Computed values

A neutral Se-on-Mo antisite in TaMoS2Se2 in P-6m2 (24-atom cell, from the pure elements) was studied in PET-OMAD-S (machine-learned potential) (remark: doubtful: it includes the strain energy of another functional's geometry), where its defect formation energy equals 4.62 eV.

Within PET-OMat-S (machine-learned potential), the neutral $\mathrm{S_{Se}}$ defect (site 1 of 5) in Hg$_{3}$Cd$_{3}$SSe$_{5}$ in P3m1 (36-atom supercell, referenced to the pure elements) is found to have a defect formation energy of 0.10 eV.

The neutral $\mathrm{W_{i}}$ defect in WNbS$_{3}$Se in P3m1 ((0001) biaxial strain ε = +2%, 24-atom cell, relative to the pure elements) was studied in DFT-LDA (remark: doubtful: it includes the strain energy of another functional's geometry), where its defect formation energy equals 0.02 eV.

The neutral $\mathrm{V_{N}}$ defect in ZrHf$_{5}$N$_{6}$ in P31m (36-atom supercell, referenced to the pure elements) was studied in GGA-PBE (remark: doubtful), where its defect formation energy equals 3.20 eV.

Within PET-OMat-S (machine-learned potential), the neutral $\mathrm{V_{In}}$ defect in CuPt-ordered GaInAs$_{2}$ in R3m (28-atom supercell, referenced to the pure elements) is found to have a defect formation energy of 2.73 eV.

A neutral Se vacancy in SnGe2SeTe2 in P3m1 (24-atom cell, from the pure elements) was studied in WC (remark: doubtful: it includes the strain energy of another functional's geometry), where its defect formation energy equals 2.29 eV.

The neutral $\mathrm{V_{Pt}}$ defect in cubic Laves phase Pt$_{2}$Na (Pt-rich limit, 24-atom supercell) was studied in rSCAN (remark: doubtful: it includes the strain energy of another functional's geometry), where its defect formation energy equals 1.79 eV.

Within r2SCAN meta-GGA, the neutral $\mathrm{V_{O}}$ defect (next to 1 Ga and 2 Sc) in AlGa$_{2}$ScO$_{6}$ in Cm (30-atom supercell, referenced to the pure elements) (remark: doubtful: it includes the strain energy of another functional's geometry) is found to have a defect formation energy of 5.17 eV.

The neutral $\mathrm{H_{i}}$ defect in Al$_{2}$GaN$_{3}$ in Immm (30-atom supercell, referenced to the pure elements) was studied in GGA-PBEsol (remark: doubtful: it includes the strain energy of another functional's geometry), where its defect formation energy equals 3.28 eV.

Within SevenNet-l3i5+D3(BJ) (machine-learned potential), the neutral $\mathrm{V_{O}}$ defect (site 5 of 5) in LaAs$_{3}$O$_{9}$ in C222$_{1}$ (26-atom supercell, referenced to the pure elements) is found to have a defect formation energy of 1.19 eV.

Within GGA-PBEsol, the neutral $\mathrm{V_{Mg}}$ defect in Cd$_{2}$MgS$_{2}$Se in Cm (biaxial ε$_{∥}$ = -2.4%, (11-20) plane in the ordered lattice's basis, cell size 24 atoms, μ$_{i}$ at pure-element values) is found to have a defect formation energy of 5.38 eV.

Within MACE-MPA-0 (machine-learned potential), the neutral $\mathrm{V_{Ga}}$ defect (site 2 of 2) in defect chalcopyrite zinc thiogallate (35-atom supercell, referenced to the pure elements) is found to have a defect formation energy of 5.35 eV.

Within GGA-PBEsol, the neutral $\mathrm{V_{Ga}}$ defect in Al$_{2}$GaPAs$_{2}$ in P3m1 (24-atom supercell, referenced to the pure elements) (remark: doubtful) is found to have a defect formation energy of 3.50 eV.

The neutral $\mathrm{V_{O}}$ defect (site 2 of 2) in Al$_{2}$CaSrO$_{6}$ in P4/mmm (30-atom supercell, referenced to the pure elements) was studied in GGA-PBE, where its defect formation energy equals -0.14 eV.

The neutral $\mathrm{H_{i}}$ defect in SnMgAs$_{2}$ in R3m (28-atom supercell, referenced to the pure elements) was studied in GGA-PBE, where its defect formation energy equals 0.52 eV.

Within r2SCAN meta-GGA, the neutral $\mathrm{V_{Al}}$ defect in AlTi$_{6}$SiC$_{4}$ in P-6m2 (48-atom supercell, referenced to the pure elements) is found to have a defect formation energy of 3.07 eV.